NdMnPO (No. 129)
functional: r²SCAN
bulk modulus: 81 GPa

Ti4AuIn3 (No. 123)
functional: r²SCAN
nearest-neighbour Ti–Au distance: 2.84 angstrom
distance between nearest indium atoms: 2.98 angstrom
distance between nearest titanium atoms: 2.98 angstrom

Cd4SeF6 (No. 166)
functional: r2SCAN + SOC
valence-band spin splitting Δv: 0.00 meV
VB spin-splitting coefficient α: 0.00 eV Å
conduction-band spin splitting Δc: 0.00 meV
conduction-band spin-splitting coefficient α: 0.00 eV Å

RhUS3 (Pnma)
functional: r²SCAN
Rh 4d partial density of states at the Fermi level per eV per Rh atom: 0.69
U 6d partial density of states at the Fermi level per eV per U atom: 0.087
U 5f partial density of states at the Fermi level per eV per U atom: 0.77
S 3p partial density of states at the Fermi level per eV per S atom: 0.16

U3O7F (No. 38)
functional: r2SCAN+U
highest spin moment in any atom-centred sphere: 0.89 μB

Ag2ZrF6 (No. 15)
functional: r²SCAN
cell volume per atom: 13.1 Å³ per atom

ScRh5In4 (No. 123)
functional: r²SCAN
density of electronic states at εF: 0.50 per eV per atom

TiVZn2 (P4/mmm)
functional: r²SCAN
worst-axis resistivity scaling figure of merit ρ0 × λ: 36.3 ×10⁻¹⁶ Ω m²